First-principles data

Calculations on a S$_{\mathrm{As}}$ center (site 4 of 4) in Al$_{7}$P$_{3}$As$_{4}$ in P1, triclinic (1 out of 8) with HSE06 yield a calculated widest gap near the Fermi level of 1.984 eV and a calculated gap between filled and empty levels of 0.000 eV.
Calculations on a neutral Br-on-Cl antisite in Sr3AsClBr2 in P4/mmm (28-atom cell) with DD-RSH-CAM yield a calculated widest gap near the Fermi level of 2.827 eV and a calculated gap between filled and empty levels of 2.827 eV.